* CuLi2Cs3SeS2 (Pmmn, orthorhombic): rev-vdW-DF2 magnetic moment 0.00 μB per atom
* SnGa2ZnN4 (I-4, tetragonal): r2SCAN meta-GGA magnetic moment 0.00 μB per atom
* TeSO6 (P-1, triclinic): r2SCAN+D4 magnetic moment 0.00 μB per atom
* SrPtSi4O10 (P4/ncc): HSE06 hybrid DFT magnetic moment 0.00 μB per atom
* SnCo6Sc12 (Im-3, cubic): r2SCAN meta-GGA magnetic moment 0.02 μB per atom
* Hf7TeO16 (Pc, monoclinic): r2SCAN meta-GGA magnetic moment 0.00 μB per atom
* Th2AcP3 (Immm, orthorhombic): r2SCAN meta-GGA magnetic moment 0.00 μB per atom
* Ba2N (R-3m, rhombohedral): optB86b-vdW magnetic moment 0.00 μB per atom
* YAu3 (I4/mmm): r2SCAN meta-GGA magnetic moment 0.00 μB per atom
* CeCo4B4-type Rh4YB4: r2SCAN meta-GGA magnetic moment 0.00 μB per atom
* CsTaP2O8 (P-3, trigonal): r2SCAN+rVV10 magnetic moment 0.00 μB per atom
* Sr4SiSe2 (I-42d, tetragonal): r2SCAN meta-GGA magnetic moment 0.00 μB per atom
* Zn15Mg7YLiN16 (P3m1, trigonal): r2SCANh magnetic moment 0.00 μB per atom
* RuNiW2 (Pmmn, orthorhombic): revTPSS magnetic moment 0.00 μB per atom
* HgLi2SiO4 (Pc, monoclinic): r2SCAN meta-GGA magnetic moment 0.00 μB per atom
* Ti2CdN (P-3m1): DFT (PBEsol) magnetic moment 0.00 μB per atom
* HgCu2Cs2SeS2 (Cmcm, orthorhombic): r2SCAN+rVV10 magnetic moment 0.00 μB per atom
* ordered MgTe0.75Se0.25 (I-42m, tetragonal): r2SCAN+rVV10 magnetic moment 0.00 μB per atom
* SnSe (Cmcm, orthorhombic): r2SCAN+rVV10 magnetic moment 0.00 μB per atom
* CsGaH3 (P-1): r2SCAN meta-GGA magnetic moment 0.00 μB per atom
* Hf6Ge7Se7 (P4/nmm, tetragonal): r2SCAN+rVV10 magnetic moment 0.00 μB per atom
* Co4NaSi2 (P4/nmm, tetragonal): r2SCAN meta-GGA (remark: the magnetic order is undecided) magnetic moment 0.00 μB per atom
* Re4Ag12O16Te3Se (R3, rhombohedral): r2SCAN meta-GGA magnetic moment 0.00 μB per atom
* Si35C37 (P-4m2, tetragonal): HSE06 hybrid DFT magnetic moment 0.00 μB per atom
* β′-As2Te3: r2SCAN+D4 magnetic moment 0.00 μB per atom
* AlPtSi (F-43m, cubic): DFT (PBEsol) magnetic moment 0.00 μB per atom
* PdTe15S8O56 (P1, triclinic): r2SCAN+rVV10 magnetic moment 0.00 μB per atom
* TaGa2Mg2Lu3O12 (I41/a, tetragonal): r2SCAN meta-GGA magnetic moment 0.00 μB per atom
* Ga3Sc (P63/mmc, hexagonal): r2SCAN meta-GGA magnetic moment 0.00 μB per atom
* ZrMg3Ca6Li2S12 (Cm, monoclinic): r2SCAN+rVV10 magnetic moment 0.00 μB per atom
* Al2Ru3 (I4/mmm, tetragonal): r2SCAN meta-GGA (remark: the magnetic order is undecided) magnetic moment 0.00 μB per atom
* Li9Na2CsSi12O30 (P-1, triclinic): r2SCAN+rVV10 magnetic moment 0.00 μB per atom